Within HSE06 ΔSCF on r²SCAN geometries, an O atom (neighbours In at 2.10 Å (which has 5 O), In at 2.22 Å (6 O), In at 2.24 Å (5 O), In at 2.39 Å (6 O)) in amorphous InGaZnO₄ (a-InGaZnO₄) (melt-quench model no. 2, without defects) (remark: not checked against measurements; a learned potential made the glass) is found to have a XPS chemical shift ΔE_b of the O 1s level relative to its mean in the defect-free film of 0.24 eV. Tc on Ga's site in β-Ga2O3 (space group C2/m) (on the Ga site with 6 O neighbours at a mean 2.00 Å, net spin 1 μB at charge +3 and 2 μB at charge +2, in a metastable form at charge +3) was studied in HSE06 (remark: such values missed their lab check), where its structural relaxation energy of the q = +3 state from the atomic positions of the q = +2 state equals 0.88 eV, its Huang–Rhys factor in charge state +3, starting from the geometry of charge state +2 equals 23, its effective mode energy in charge state +3, one-dimensional +3/+2 configuration coordinate equals 30 meV, its structural relaxation energy of the q = +2 state from the atomic positions of the q = +3 state equals 0.99 eV, its Huang–Rhys factor in charge state +2, starting from the geometry of charge state +3 equals 25 and its effective mode energy in charge state +2, one-dimensional +3/+2 configuration coordinate equals 32 meV. An O atom (bonded to 1 Ga and 2 Zn; 3.39 Å from the defect) at an O vacancy (charge 0; the missing O was bonded to 2 Ga and 1 Zn; nearest metals Ga at 1.4 Å, Ga at 1.6 Å, Zn at 1.7 Å, Zn at 3.3 Å and Zn at 3.4 Å) in amorphous Ga-Zn oxide (Ga:Zn = 1:5) was studied in LAK on r²SCAN geometries (remark: such values missed their lab check; a learned potential made the glass), where its ¹⁷O quadrupolar coupling constant C_Q equals 3.12 MHz. The reaction [C2H3O2]* + Mo(cht)(CO)3 → [C2H3O2]Mo(cht)(CO)2* + CO (Mo(cht)(CO)3 = tricarbonyl(cycloheptatriene)molybdenum) at a full inhibitor layer of acetic acid (bound by AcOH + OH* → C2H3O2* + H2O; 5.4 per nm²), less one molecule per cell, on amorphous Al₂O₃ with 7.2×10¹⁴ OH/cm² (1.11 nm² periodic slab, gas held at 10 Pa) was studied in transition-state theory on ωB97M-V//r²SCAN+rVV10 (remark: not checked against measurements; from a constrained structure, not a true saddle; one patch of a glass that a learned potential made; the reference layer relaxed to a lower form; the slab has a lower form; with estimated vibrations), where its Arrhenius activation energy referenced to the adsorbed state at 250 °C equals 1.74 eV, its log10 of the surface reaction rate constant relative to the adsorbed state, k in s⁻¹, T = 250 °C equals -4.9, its log10 k_r (reverse reaction, k_r in s⁻¹) at 250 °C equals 3.9 and its log10 γ (γ = reaction probability per collision) at 250 °C equals -14.6. The reaction CoCp2 → C10H9Co* + H* (by C-H scission; CoCp2 = bis(cyclopentadienyl)cobalt) on bare W(110) surface (1.13 nm² periodic slab, gas held at 10 Pa) was studied in transition-state theory on r²SCAN+rVV10 (remark: this method missed its lab check on sticking probabilities; assumes that the H is carried off; the adsorbed molecule has a nearly broken bond), where its common logarithm of the net per-site reaction rate in s⁻¹ at 150 °C, competition from other reactions ignored equals -2.0, its common logarithm of the net per-site reaction rate in s⁻¹ at 250 °C, competition from other reactions ignored equals 1.0, its common logarithm of the net per-site reaction rate in s⁻¹ at 350 °C, competition from other reactions ignored equals 3.1 and its common logarithm of the net per-site reaction rate in s⁻¹ at 450 °C, competition from other reactions ignored equals 4.0. Within scalar-relativistic r²SCAN, the N + Na system (two neutral atoms in free space) (spin-polarized (unrestricted), lowest state found) is found to have a net number of unpaired electrons at 0.3 Å of 2, a net number of unpaired electrons at 0.35 Å of 2, a net number of unpaired electrons at 0.4 Å of 2, a net number of unpaired electrons at 0.45 Å of 2, a net number of unpaired electrons at 0.5 Å of 2 and a net number of unpaired electrons at 0.6 Å of 2. Within PBEsol on rescaled r²SCAN geometries, cleavage through a sheet of La on Al sites in the (111) plane of Al (space group Fm-3m) (3.63 La per nm² or 1 per 4 primitive cells of the plane, neutral cell, cut between atomic planes 2.30 Å apart) (remark: the same calculation in r2SCAN missed its lab check; the guests by themselves already part the crystal) is found to have a segregation energy per La atom from the bulk to the relaxed fracture surface (negative for an embrittler) of -1.30 eV and a relative change in relaxed work of separation with respect to the pure crystal of -38.3 %. F on O's site next to Si on Hf's site in HfZrO4 (space group Pc) (polar orthorhombic phase, Hf and Zr in alternate (001) planes, charge -1, on the O site with 2 Hf at 2.13 to 2.25 Å and 2 Zr at 2.13 to 2.26 Å, atom: Si with 3 O at 1.73 to 1.80 Å, part of the defect) was studied in r²SCAN ΔSCF (remark: such values missed their lab check; the frozen core may make Si's shifts 10 to 20% too large), where its Si 2p core-level shift with respect to Si_Hf in the 0 charge state equals -2.86 eV, its initial-state component of the Si 2p XPS chemical shift, referenced to silicon substituting for hafnium in the 0 charge state equals -2.27 eV and its final-state contribution to the Si 2p core-level shift relative to Si on the Hf site in charge state 0 equals -0.59 eV. Within r2SCAN, tantalum on the hafnium site in orthorhombic HfO₂ (space group Pca2₁) (μ_tot(q = -4) = 1 μB, μ_tot(q = -5) = 0 μB) (remark: an unsure charge correction; such energies were too low in their lab check) is found to have an E_abs for electron photoemission to the conduction band from q = -5 (vertical) of 0.75 eV and a photon energy of vertical emission on hole capture at charge -5, if radiative of 4.19 eV. an intermediate of the gas-phase ligand exchange ZrF4 + AlCl3 → ZrClF3 + AlCl2F (singlet, with both the old and the new bonds) was studied in ωB97X-D3(BJ), where its scissile Zr–F bond distance equals 2.18 angstrom, its Mayer bond order of the Zr–F bond broken in the reaction equals 0.33, its scissile Al–Cl bond distance equals 2.25 angstrom, its Mayer bond order of the Al–Cl bond broken in the reaction equals 0.69, its Zr–Cl separation for the bond created by the reaction equals 2.57 angstrom and its Mayer bond order of the new Zr–Cl bond made by the reaction equals 0.55. Within r2SCAN, monoclinic (P21/c) Hf0.5Zr0.5O2 with B on 6.25% of the cation sites and compensating vacancies on 1.56% of the O sites (stress-free, one quasi-random Hf15Zr15B2O63 cell) (remark: not checked against measurements) is found to have a shortest cell edge in the pseudocubic setting of 5.132 angstrom, a second-longest pseudocubic lattice parameter of 5.171 angstrom and a maximum pseudocubic lattice parameter of 5.330 angstrom. Within LAK on r²SCAN geometries, an In atom (bonded to 5 O at 2.12 to 2.18 Å) in amorphous multicomponent oxide with In, Ga and Zn cations in a mole ratio of 3:1:2 (melt-quench model no. 7, without defects) (remark: such values missed their lab check, which had only other elements; a learned potential made the glass) is found to have an indium-115 quadrupolar coupling C_Q of 170 MHz. Ni_3 adsorbed on a 2D h-BN monolayer (no reaction with the surface) was studied in PBEsol (remark: the same calculation in r2SCAN+rVV10 missed its lab check), where its energy of the heaped or upright form less the flat-lying form equals -0.57 eV. An N atom (in C10H24N3W; bonded to C and W; one of 2 alike) of the adsorbed product of the step N-H* + W(NtBu)2(NMe2)2 → N-W(NtBu)2(NMe2)* + HNMe2 on β-Si3N4(0001) with 6.0 NH2 and 6.0 NH per nm² (coverage 0.67 per nm²) was studied in PBEsol ΔSCF on r²SCAN+rVV10 geometries (remark: not checked against measurements; the product may have lower forms), where its core-level N 1s binding-energy shift (relative to N bonded to C and W in gaseous W(NtBu)2(NMe2)2) equals -0.98 eV. the [Ru(C₂O₄)(H₂O)₄]⁺/⁰ couple in water (ligand, in any protonation state: oxalate) was studied in ωB97M-V/C-PCM//B3LYP-D4 with no outer waters and a literature proton hydration energy (remark: the same calculation in ωB97M-V/SMD missed its lab check), where its standard redox potential (vs. SHE) equals 0.70 V. Within scalar-relativistic MP2, the Mg + Tl system (two neutral atoms in free space) (ΔE = E_pair − ΣE_atom, lowest electronic state identified) (remark: not checked against measurements; lacks spin-orbit coupling, which matters here) is found to have a potential energy of interaction with the atoms 0.9 Å apart of 200.3 eV, a potential energy of interaction with the atoms 1 Å apart of 128.6 eV, a potential energy of interaction with the atoms 1.1 Å apart of 82.87 eV, a potential energy of interaction with the atoms 1.2 Å apart of 54.35 eV, a potential energy of interaction with the atoms 1.3 Å apart of 36.35 eV and a potential energy of interaction with the atoms 1.4 Å apart of 24.76 eV. Within ωB97M-V/SMD//B3LYP-D4, Ge–O bond cleavage in Ge(OH)₃-OGeH₃ (a cluster model of GeO₂) by F⁻ in aqueous solution (associative pathway, 3 additional explicit waters, etchant concentration 1 mol/L) (remark: this method missed its lab check) is found to have a gas-phase electronic contribution to ΔG‡ at 25 °C of -60.8 kJ/mol, a continuum solvation term of the activation Gibbs energy ΔG‡ at 25 °C of 64.2 kJ/mol, a ZPE contribution to ΔG‡ at 25 °C of 3.2 kJ/mol, a thermal enthalpy contribution to the Gibbs free energy of activation at 25 °C of -7.6 kJ/mol and a −TΔS‡ at 25 °C of 74.3 kJ/mol. gaseous TeO2(OH)2⁻ (doublet, anion of: dihydroxodioxotellurium) was studied in ωB97X-D3(BJ), where its ZPE equals 0.865 eV, its lowest harmonic vibrational wavenumber equals 80 cm^-1 and its highest harmonic frequency ω_max equals 3842 cm^-1. the transition state of the gas-phase oxidative addition CoCp(CO) + HI → CoHCpI(CO) (along the triplet reaction coordinate) was studied in ωB97X-D3(BJ), where its distance between the I and H atoms of the bond being broken equals 2.12 angstrom, its bond order (Mayer) of the I–H bond undergoing cleavage equals 0.23, its interatomic distance R(Co-I) of the incipient bond equals 2.54 angstrom, its forming-bond Co-I Mayer BO equals 0.88, its interatomic distance R(Co-H) of the incipient bond equals 1.50 angstrom and its forming-bond Co-H Mayer BO equals 0.62. Within B2GP-PLYP-D3(BJ)//ωB97X-D3(BJ), the gas-phase dissociation EtOH → CH2CH2OH + H (parent molecule: ethanol) (remark: not checked against measurements) is found to have a bond dissociation energy D_0 of 4.24 eV. SrTiO₃ (perovskite, 4 f.u. cell, 3 Ba in place of Sr) (lowest arrangement found, (111) film clamped to the lattice of SrRuO3, space group Pm) was studied in r²SCAN+rVV10 (remark: not checked against measurements; for one orientation of the dopants), where its oxygen character of the valence-band-edge states equals 0.99, its fraction of Ti character at the bottom of the conduction band equals 0.91 and its fraction of O character at the bottom of the conduction band equals 0.07. gaseous WO2(OEt)2⁻ (doublet, anion of: diethoxodioxotungsten) was studied in ωB97X-D3(BJ), where its ZPE equals 3.979 eV. SiH4 adsorbed on amorphous Si₂N₂O (1.7 NH₂/nm², 3.4 OH/nm², 3.4 NH/nm²) (1.18 nm² periodic slab, gas held at 10 Pa) was studied in transition-state theory on ωB97M-V//r²SCAN+rVV10 (remark: not checked against measurements; one patch of a glass that a learned potential made; the slab has a lower form), where its log10 of the equilibrium fractional coverage of the molecular (non-dissociated) precursor state at 250 °C, ignoring its reactions equals -7.5. An H atom (neighbours Zn at 1.81 Å (which has 3 O), In at 1.82 Å (4 O); nearest O at 2.46 and 2.70 Å) at an O vacancy holding one H (charge +1; as H on metal; the missing O was bonded to 3 In and 1 Zn; nearest metals Zn at 1.9 Å, In at 2.2 Å, In at 2.3 Å, In at 2.7 Å and Zn at 3.6 Å) in amorphous multicomponent oxide with In, Ga and Zn cations in a mole ratio of 1:1:2 was studied in HSE06 on r²SCAN geometries (remark: such values missed their lab check, which had only other elements; a learned potential made the glass; includes a lasting rearrangement of the glass; the sign means little, as η is near 1), where its quadrupolar coupling C_Q(²H) equals 0.038 MHz and its EFG tensor asymmetry equals 0.95.